DFT results

Formula  Symmetry  Case  Method  Remark  Result
single Zn adatom on a MoS₂ monolayer  -  -  PBEsol  the same calculation in r2SCAN+rVV10 missed its lab check on barriers  minimum activation energy for surface diffusion by hopping 0.036 eV
the reaction C2H2* → 2 CH* on Mo(111)  -  -  harmonic transition-state theory on r²SCAN+rVV10//rev-vdW-DF2  the same calculation in rev-vdW-DF2 missed its lab check on barriers; the saddle has no imaginary mode on a rigid slab  log10(k_1/s⁻¹), forward step, T = 200 °C 2.5; log10(k_1/s⁻¹), forward step, T = 300 °C 4.4; log10(k_1/s⁻¹), forward step, T = 400 °C 5.8; log10 of the reverse rate coefficient in s⁻¹ per surface site at 300 °C, for unit coverages of the reacting species 4.8; log10 of the probability of reaction per surface impingement from the gas at 300 °C 0.0
gaseous VBr2⁺  -  cation of: vanadium dibromide  ωB97M-V//ωB97X-D3(BJ)  -  lowest-energy spin multiplicity 3
Si₀.₅Ge₀.₅(100)-(2×1) with its dimer atoms each bearing one H  -  etch step (*Ge)(*GeH)(*Si)SiF + HF(g) + H2O(g) → (*Ge)(*Si)SiF2 + *GeH2 + H2O(g) (HF breaking the Si-Ge dimer bond, with H2O as the proton's relay), four-coordinate silicon site, initial bond distances 1.61 Å to fluorine, 2.36 Å to silicon, 2.39 and 2.45 Å to germanium, 1.22 nm² cell  r²SCAN+rVV10  one random arrangement of the alloy; the saddle covers only a later part of the step  lower bound on the imaginary-mode wavenumber of the transition state 311 cm-1
gas-phase dissociative ionization e⁻ + BiMe2 → BiMe + CH3⁺ + 2 e⁻  -  -  B2GP-PLYP-D3(BJ)//ωB97X-D3(BJ)  not checked against measurements  thermodynamic threshold (T = 0 K) 11.50 eV
initially bare α-quartz SiO2(0001), closed by siloxane bridges, after adsorbing 3.5 HCl per nm²  -  reaction HCl(g) → HCl(surface, split or whole), 1.44 nm² cell  rev-vdW-DF2//r²SCAN+rVV10  not checked against measurements; a rebuilt layer, which a real surface needn't reach  average ΔE of reaction over the coverage range from zero to the present coverage -0.76 eV; ΔE_r averaged over the coverage interval starting at 2.8 nm⁻² and ending at this coverage -1.10 eV
amorphous In-Ga-Zn oxide (In:Ga:Zn = 3:1:1)  -  O atom (bonded to 2 In and 1 Zn at 1.92 to 2.14 Å), defect-free, quenched sample 1  r²SCAN  such values missed their lab check; a learned potential made the glass; the sign means little, as η is near 1  ¹⁷O quadrupolar coupling constant C_Q 4.65 MHz; asymmetry parameter of the nuclear quadrupole interaction 0.97
CoZn13  C2/m  r2SCAN structure, axes c < b < a  HSE06 + Boltzmann transport with a constant relaxation time  the same calculation in r2SCAN missed its lab check on Hall coefficients for a constant mean free path  ordinary Hall coefficient R_0 in the weak-field limit at 295 K, averaged over directions (negative for electron-like carriers) 2.56 ×10⁻¹⁰ m³/C
Si(110) slab with H atoms on the remaining surface sites  -  band of the bend of SiH bonded to three Si (6 modes per cell) at the reacting site after the step SiH2Cl2(g) → SiHCl2* + H* (at two bonded surface atoms (bare Si and bare Si)), slab model with a cell area of 1.3 nm²  PBEsol  not checked against measurements; the product may have lower forms; rough, from few k-points  sum of the two in-plane components of the infrared intensity per cell 1500 km/mol
single Ti adatom on monolayer h-BN  -  adsorption only, no surface reaction  PBEsol  the same calculation in r2SCAN+rVV10 missed its lab check  energy required to remove the adatom from the surface to vacuum as a free atom 1.12 eV
reaction Cu(Cp)* + H* → Cu* + CpH* on Cu(111)  -  -  r²SCAN+rVV10//rev-vdW-DF2  this method puts whole depositions too far uphill  surface reaction energy ΔE, each adsorbate in its own cell 0.73 eV
NiF₂(110)  -  reaction Ni(acac)* + F* + Hacac(g) → Ni(acac)2* + HF(g) at a top Ni atom (originally bonded to 5 F), in-plane supercell area: 1.20 nm2  r²SCAN+rVV10  not checked against measurements; crowded by its periodic images  ligand-uptake reaction energy 0.32 eV